First-principles data

[RPBE//rev-vdW-DF2] CH2OH adsorbed on Ir(111) precovered with 3.9 CO per nm², 1.03 nm² cell (remark: the same calculation in rev-vdW-DF2 missed its lab check on clean surfaces): E_form (ref. CH4(g), H2O(g), H2(g)) = 1.93 eV, E_ads − E_ads(clean surface), positive if weaker = 0.32 eV